Simulation summary

At the optB88-vdW//rev-vdW-DF2 level, the reaction AlH3(N(CH3)3)* → AlH3* + N(CH3)3* on Mo(110) precovered with 2.3 acac per nm² (1.75 nm² cell, acac: acetylacetonate) (remark: the same calculation in rev-vdW-DF2 missed its lab check on clean surfaces' barriers; the layer has a lower arrangement that the search missed; only an estimate, as no saddle converged) shows an ETS relative to the gas-phase reactant of -1.30 eV. At the DFT-HSE06 level, substitutional Br on the O site in monoclinic WO3 in P21/c, No. 14 (4e Wyckoff site, 2 W neighbours, mean distance 1.97 Å) (remark: a lower state may be missing; an unsure finite-size correction; the carriers may be the host's own; a charge may not be stable; this method missed its lab check on levels) shows a zero-phonon line energy E_ZPL for capture of an electron by the defect with charge +6 of 2.63 eV, a reorganization energy for electron capture by the q = +6 defect of 0.77 eV, a luminescence peak if a centre of charge +6 captures an electron radiatively of 1.85 eV and a PL band width W(300 K) for electron capture by the +6 state of 0.55 eV. According to DFT-r2SCAN, a Ga atom (bonded to 6 O at 1.90 to 2.26 Å) in non-crystalline Ga2O3 (pristine, quenched model 6) (remark: such values missed their lab check; a learned potential made the glass) has a ⁷¹Ga NMR quadrupolar coupling parameter C_Q of -16.0 MHz and an asymmetry parameter η of the electric field gradient tensor of 0.50. At the CCSD(T)//ωB97X-D3(BJ) level, the gas-phase dissociative electron attachment e⁻ + ScCl3(SMe2) → ScCl2(SMe2) + Cl⁻ (remark: not checked against measurements) shows an Eth (thermochemical, 0 K) of 2.01 eV. According to PBEsol ΔSCF on r2SCAN+rVV10 geometries, a C atom (in C3H9Si; bonded to 3 H and Si; C-Si 1.87 Å) of the adsorbed product of the step SiMe3(NMe2) → SiMe3* + NMe2* on bare (0001)-oriented β-Si3N4 surface (coverage = 0.67/nm2) (remark: not checked against measurements; the surface is metastable, as it has a lower form; the product may have lower forms) has a XPS chemical shift of C 1s with respect to C bonded to 3 H and one Si in gaseous (dimethylamino)trimethylsilane of 0.08 eV. According to rev-vdW-DF2, an ordered monolayer of the aminosilane C8H21NSi (O-H* + R-SiMe2(NMe2) → O-SiMe2R* + HNMe2, R = butyl) on hydroxylated monoclinic ZrO2(-111), with 4.5 bridging OH per nm² (2.25 molecules per nm², 1 per cell) (remark: this kind of calculation missed its lab check; such changes were mostly too negative; includes a rearrangement of the surface) has a work function shift relative to the uncoated surface, from the vacuum potential step in the absence of band bending of 0.12 eV. At the r2SCAN-D4/SMD//B3LYP-D4 with 12 explicit outer waters level, the aqueous-phase process [Ba(C2H7O7P2)(H2O)6]⁺ + H2O → [Ba(C2H6O7P2)(H2O)7] + H⁺ (ligand, in any protonation state: 1-hydroxyethane-1,1-diphosphonate) (remark: the same calculation in ωB97M-V/SMD missed its lab check; the method's mean absolute error on like measurements is 2.6 log units) shows a −log₁₀ Ka (T = 25 °C) of -5.3. According to DFT-HSE06, an Al atom (bonded to 4 N at 1.89 to 1.91 Å; 3.3 Å from the defect's centre; 3.3 Å into the Al0.25Ga0.75N from the interface at the metal face (0001) of Al0.25Ga0.75N) at interstitial H (charge +1; 1.4 Å into the Al0.25Ga0.75N from the interface at the metal face (0001) of Al0.25Ga0.75N) in a stack of Si3N4 on the polar planes of Al0.25Ga0.75N (remark: one small model of the interface) has an aluminum partial atomic charge (IAO scheme, ground state) of 1.09 e. At the rev-vdW-DF2 level, HCHO adsorbed on Ru(0001) precovered with 2.9 tmm per nm² (1.02 nm² cell, tmm: trimethylenemethane) shows a smallest bond length between C of the adsorbate and Ru of the surface of 2.17 Å, a smallest bond length between H of the adsorbate and Ru of the surface of 1.88 Å, a smallest bond length between O of the adsorbate and Ru of the surface of 2.07 Å, a r_max(C–H), adsorbate-internal bonds of 1.19 Å and a d(C–O) in the adsorbate of 1.36 Å. At the HSE06 ΔSCF on r2SCAN+rVV10 geometries level, a Y atom (in C12H14O3Y; bonded to 9 C, and to 2 O of the surface) of the adsorbed product of the step O-Y(MeCp)2* + O3 → O-Y(MeCp)(MeCpO3)* (earlier: Y(MeCp)3 binds at O-H and loses MeCp as MeCpH) on α-cristobalite SiO2(101) surface with 4.9 single silanol groups per nm² (coverage = 0.61/nm2) (remark: its lab check passed, but had no case like this; its calibration, in a metal, may not carry over; the product may have lower forms; less sure for a transition metal in a compound) shows an Y 3d5/2 core ionization energy (relative to the vacuum level of the surface with no adsorbate, calibrated using one experimental peak) of 162.38 eV. At the DFT-HSE06 level, a single vacancy adjacent to Bi at a substitutional site in diamond-cubic Ge in Fd-3m, No. 227 (at the measured lattice, charge -2, spin 1/2, about Cs symmetry, nucleus: Ge with 4 Ge at 2.45 to 2.48 Å, 4.26 Å from the atom with the most spin, mean of 2 alike) (remark: probably depends on the cell's size; sensitive to the k-mesh; the isotropic part lacks core polarization) shows an a_iso(⁷³Ge) of -6.98 MHz and an anisotropic ⁷³Ge hyperfine coupling constant b (A∥ = a + 2b) of -2.01 MHz. At the BEEF-vdW on rev-vdW-DF2 geometries level, an ordered monolayer of the carboxylic acid C12H22O2 (R-COOH → RCOO* + ½ H2, R = undec-10-enyl) on Pt(111) (clean surface) (surface density 5 molecules per nm², 1 in each cell) (remark: this kind of calculation missed its lab check; such changes were mostly too negative) shows a work function shift ΔΦ on coating of -1.59 eV. According to DFT-r2SCAN, an additional C atom in a-W4N (in one cell, at the most stable site, with nearby atoms W 2.09, W 2.17, W 2.18, W 2.28, W 2.33, W 2.37, W 2.43 Å away, without zero-point energy) (remark: not checked against measurements; a cell of the glass isn't fully settled; a learned potential made the glass) has a solution energy at the most stable site per atom, relative to diamond of -0.75 eV. At the DFT-r2SCAN level, an O atom (bonded to 1 Ga and 2 Zn; 3.78 Å from the defect) at an O vacancy with one H 2.5 Å away (charge -1; as H on metal; the missing O was bonded to 1 Ga and 3 Zn; the metals nearest to the vacant site are Ga at 1.6 Å, Zn at 1.6 Å, Zn at 1.7 Å, Zn at 2.5 Å and Ga at 3.2 Å) in amorphous Ga-Zn oxide (Ga:Zn = 1:5) (remark: such values missed their lab check; a learned potential made the glass; metals trap two of the electrons, and in HSE06 such forms are almost never as stable as charge +1) shows a C_Q(¹⁷O) of 5.30 MHz and an asymmetry parameter η of the electric field gradient tensor of 0.79. At the HSE06 on r2SCAN geometries level, a Zn atom (bonded to 4 O; 3.68 Å from the defect) at an O vacancy holding one H (charge +1; as H on metal; the missing O was bonded to 3 In and 1 Zn; nearest metals In at 1.8 Å, Zn at 2.0 Å, In at 2.2 Å, Ga at 3.5 Å and Zn at 3.7 Å) in amorphous 2:1:2 indium-gallium-zinc oxide (remark: such values missed their lab check; a learned potential made the glass; includes a lasting rearrangement of the glass) shows a ⁶⁷Zn quadrupole coupling C_Q (eQV_zz/h) of -16.4 MHz. At the DFT-r2SCAN level, substitutional Sb on the In site in tetragonal InAlP2 in P-4m2, No. 115 shows a nearest-neighbour distance dNN of Sb (neighbour: P), charge -1 of 2.60 Å and an off-center displacement of Sb (charge state -1) of 0.70 Å.